- RhSi (space group Pnma), Ni dissolved, chemical potentials bounded by the elemental phases or spontaneous vacancy formation, competing compounds not considered: PBEsol on r2SCAN geometries (remark: the same calculation in r2SCAN missed its lab check) equilibrium activation energy of diffusion by Rh vacancies, from its most stable site (Rh-rich) 5.47 eV, equilibrium activation energy of diffusion by Si vacancies, from its most stable site (Rh-rich) 2.19 eV, equilibrium activation energy of diffusion by Rh vacancies, from its most stable site (Si-rich) 3.70 eV, equilibrium activation energy of diffusion by Si vacancies, from its most stable site (Si-rich) 7.50 eV